| formula | symmetry | case | measured | functional | theoretical band gap [eV] |
|---|---|---|---|---|---|
| Be17Mg2 | R-3m, no. 166 | - | - | DFT-r2SCAN | 0.0 |
| Cs2HfS3 | Cmcm | - | - | DFT-HSE06 | 2.9 |
| Al3PdTa2 | P63/mmc, no. 194 | - | - | DFT-r2SCAN | 0.0 |
| Pd3CaN | Pm-3m, no. 221 | - | - | DFT-r2SCAN | 0.0 |
| Fe5Te4 | I4/m, no. 87 | - | - | DFT-r2SCAN | 0.0 |
| BeCoAlO4 | Pnma | - | - | DFT-HSE06 | 4.1 |
| Li4MgO3 | Imm2 | - | - | DFT-HSE06 | 6.1 |
| CaO3 | Aea2 | - | - | DFT-HSE06 | 4.7 |
| MgBiCsTeO6 | P312, no. 149 | - | - | DFT-HSE06 | 4.0 |
| La32CTe23 | I-4, no. 82 | - | - | DFT-r2SCAN | 0.0 |
| As15Te2S16Br15 | P1, no. 1 | spin-restricted | - | HSE06+D3 | 1.2 |
| SiPSe | P21/c, no. 14 | - | - | DD-r2SCANH with spin-orbit coupling | 2.8 |
| W15Li13N28 | P-3, no. 147 | - | - | DFT-r2SCAN | 0.0 |
| Zn11SnTe8Se4 | P1 | - | - | DD-r2SCANH with spin-orbit coupling | 1.4 |
| ZrTe2O8 | P2, no. 3 | - | - | evGW0 | 5.3 |
| Ni9Cu3O | P-31m | - | - | DFT-r2SCAN | 0.0 |
| Cu16PdB16Se15S16 | P1 | - | - | r2SCANh | 2.2 |
| Sb2TeSe2 | R3m | - | - | DFT-HSE06 | 0.7 |
| CoSr2Sb2 | I-42d, no. 122 | - | - | DFT-HSE06 | 1.3 |
| Hf2Fe3Si | P63/mmc | - | - | DFT-PBEsol | 0.0 |
| Ca2HfZr2C3O2 | I4/mmm | - | - | DFT-r2SCAN | 0.0 |
| Y5Bi18IrO36 | P-3 | - | - | DFT-r2SCAN | 1.6 |
| silicon disulfide | P42/nmc, no. 137 | - | - | an optimally tuned hybrid | 3.5 |
| half-Heusler PtScSb | F-43m, no. 216 | - | - | DFT-r2SCAN | 0.8 |
| OsZn6Mg47N36 | P-6, no. 174 | - | - | DFT-r2SCAN | 0.6 |
| AlHg8SbSi2Te16 | P-4, no. 81 | - | - | DFT-HSE06 | 0.3 |
| orthorhombic bismuth tantalate | - | - | BiTaO4 (phase not stated): band gap 2.7 eV | DFT-HSE06 | 4.4 |
| Sn2Rh2Mg | P-3m1, no. 164 | - | - | DFT-HSE06 | 0.0 |
| AlSi3C3NF | P-3m1, no. 164 | - | - | DFT-HSE06 | 1.8 |
| ZnCaAsF | P4/nmm, no. 129 | - | - | DFT-r2SCAN | 1.5 |
| La5YSc4Al5SiO23N | C2 | - | - | DFT-HSE06 | 4.0 |
| Mg3RuI8 | P2/m | - | - | HSE06+D3 | 2.8 |